dissociative electron attachment to gas-phase SnCl(OH) forming OH⁻ and SnCl / ωB97M-V//ωB97X-D3(BJ) (remark: not checked against measurements) / 0 K thermochemical threshold energy: 2.27 eV
gas-phase dissociative electron attachment e⁻ + In(O)Me → InMe + O⁻ / B2GP-PLYP-D3(BJ)//ωB97X-D3(BJ) (remark: not checked against measurements) / 0 K thermochemical threshold energy: 2.07 eV
gas-phase dissociative electron attachment e⁻ + CH2(SiMe3)2 → (CH3)3SiCH2Si(CH2)(CH3)2 + H⁻, parent molecule: bis(trimethylsilyl)methane / CCSD(T)//ωB97X-D3(BJ) (remark: not checked against measurements) / 0 K thermochemical threshold energy: 3.57 eV
gas-phase dissociative ionization e⁻ + nPrCHO → CH3CH2CHCHO⁺ (rearranged) + H + 2 e⁻, parent molecule: butanal / ωB97M-V//ωB97X-D3(BJ) / 0 K thermochemical threshold energy: 10.58 eV
gas-phase dissociative electron attachment e⁻ + GaEt3 → GaEt2 + C2H5⁻ / r²SCAN-D4//ωB97X-D3(BJ) (remark: not checked against measurements) / 0 K thermochemical threshold energy: 3.15 eV
the gas-phase ion-pair formation e⁻ + WF6 → WF5⁺ + F⁻ + e⁻ / B2GP-PLYP-D3(BJ)//ωB97X-D3(BJ) (remark: not checked against measurements) / 0 K thermochemical threshold energy: 10.70 eV
gas-phase ion-pair formation e⁻ + ZnH(OiPr) → ZnH⁻ + OiPr⁺ (rearranged) + e⁻ / PBE0-D3(BJ)//ωB97X-D3(BJ) (remark: not checked against measurements) / 0 K thermochemical threshold energy: 8.48 eV
dissociative ionization of gaseous SiH₃(NCO) by electron impact to give SiH₃ + NCO⁺ + 2 e⁻ / CCSD(T)//ωB97X-D3(BJ) (remark: not checked against measurements) / 0 K thermochemical threshold energy: 16.64 eV
gas-phase dissociative ionization e⁻ + nPr → C2H5 + CH2⁺ + 2 e⁻, parent molecule: propyl radical / r²SCAN-D4//ωB97X-D3(BJ) (remark: not checked against measurements) / 0 K thermochemical threshold energy: 14.53 eV
ScF₂ + F⁻ channel of DEA to gaseous ScF₃ / PBE0-D3(BJ)//ωB97X-D3(BJ) (remark: not checked against measurements) / 0 K thermochemical threshold energy: 3.42 eV
gas-phase electron-impact dissociative ionization MoO₂Cl₂ + e⁻ → O⁺ + MoOCl₂ + 2e⁻ / PBE0-D3(BJ)//ωB97X-D3(BJ) (remark: not checked against measurements) / 0 K thermochemical threshold energy: 19.68 eV
dissociative ionization of gaseous ScI₂(OH) by electron impact to give ScI₂ + OH⁺ + 2 e⁻ / CCSD(T)//ωB97X-D3(BJ) (remark: not checked against measurements) / 0 K thermochemical threshold energy: 18.69 eV
gas-phase electron-impact dissociative ionization e + NiHBr → NiH⁺ + Br + 2e / ωB97M-V//ωB97X-D3(BJ) (remark: not checked against measurements) / 0 K thermochemical threshold energy: 11.33 eV
gas-phase ion-pair formation e⁻ + TaMeCl2 → TaCl2⁺ + CH3⁻ + e⁻ / CCSD(T)//ωB97X-D3(BJ) (remark: not checked against measurements; a ground state's spin is unsure) / 0 K thermochemical threshold energy: 10.73 eV
electron-induced heterolytic cleavage NbCl₅(OH₂) → NbCl₄(OH₂)⁺ + Cl⁻ in the gas phase / B2GP-PLYP-D3(BJ)//ωB97X-D3(BJ) (remark: not checked against measurements) / 0 K thermochemical threshold energy: 6.80 eV
gas-phase electron-impact dissociative ionization AuBr₃ + e⁻ → Br⁺ + AuBr₂ + 2e⁻ / B2GP-PLYP-D3(BJ)//ωB97X-D3(BJ) (remark: not checked against measurements; includes a large, rough spin-orbit shift) / 0 K thermochemical threshold energy: 12.63 eV
gas-phase dissociative ionization e⁻ + SbMe2(SMe) → SbMe2⁺ + SMe + 2 e⁻ / B2GP-PLYP-D3(BJ)//ωB97X-D3(BJ) (remark: not checked against measurements) / 0 K thermochemical threshold energy: 10.01 eV
gas-phase dissociative ionization e⁻ + SiH3(OtBu) → SiH3⁺ + OtBu + 2 e⁻ / r²SCAN-D4//ωB97X-D3(BJ) (remark: not checked against measurements) / 0 K thermochemical threshold energy: 12.74 eV
gas-phase DEA pathway of Ru(OH)₄ with Ru(OH)₃⁻ as the ionic fragment and OH as the neutral fragment / B2GP-PLYP-D3(BJ)//ωB97X-D3(BJ) (remark: not checked against measurements; a ground state's spin is unsure) / 0 K thermochemical threshold energy: 1.48 eV
gas-phase electron-impact dissociative ionization e + SnF(NH₂) → Sn(NH₂)⁺ + F + 2e / B2GP-PLYP-D3(BJ)//ωB97X-D3(BJ) (remark: not checked against measurements) / 0 K thermochemical threshold energy: 11.77 eV
MoF₄⁻ + F dissociation channel of electron attachment to an isolated MoF₅ molecule / r²SCAN-D4//ωB97X-D3(BJ) (remark: not checked against measurements) / 0 K thermochemical threshold energy: 2.13 eV
gas-phase dissociative ionization e⁻ + SiF2(NEt2) → SiF2⁺ + NEt2 + 2 e⁻ / PBE0-D3(BJ)//ωB97X-D3(BJ) (remark: not checked against measurements) / 0 K thermochemical threshold energy: 12.69 eV
dissociative electron attachment to gas-phase H₂NCH₂CH₂NH₂ forming NH₂⁻ and NH₂CH₂CH₂, parent molecule: ethylenediamine / B2GP-PLYP-D3(BJ)//ωB97X-D3(BJ) (remark: not checked against measurements) / 0 K thermochemical threshold energy: 2.91 eV
the gas-phase ion-pair formation e⁻ + HfCl3(NC4H8) → HfCl2(NC4H8)⁺ + Cl⁻ + e⁻, ligand: pyrrolidino / ωB97M-V//ωB97X-D3(BJ) (remark: not checked against measurements) / 0 K thermochemical threshold energy: 8.43 eV